Calculated properties

Compound	Space group	System	Theory	Remark	Result
In$_3$TlF$_4$	I4mm, tetragonal	-	rVV10	-	energy of formation -1.8 eV per atom
GeTi$_3$C$_3$Sn	Amm2, orthorhombic	-	r2SCAN	without LO-TO splitting	top optical phonon 611 cm⁻¹
C$_2$Cl$_4$S$_2$	P2$_1$/c, monoclinic	external pressure of 6 GPa	DD-RSH-CAM	-	theoretical band gap 4.9 eV
Co$_2$MoW$_2$Ta	Fmm2, orthorhombic	-	PBEsol	-	resistivity at 300 K 61 μΩ cm
InTiHf$_2$C	P4/mmm, tetragonal	-	r2SCAN	-	resistivity times mean free path, ρλ (along c) 21.47 10⁻¹⁶ Ω m²
In$_2$Al$_2$AsSb$_3$	C2, monoclinic	-	HSE06	-	hole mass (harmonic mean over directions) 0.147 m_e; energy of mixing from In4AsSb3 and Al4AsSb3 in the I-42m structure 1.386 meV/atom
NbZrB$_4$	Immm, orthorhombic	-	r2SCAN	-	electron-phonon coupling constant λ 0.391; electrons' mean free path at 300 K 12.64 nm
RuNaO$_3$	R$\bar{3}$c, rhombohedral	-	HSE06	-	net moment 0.0 μB per atom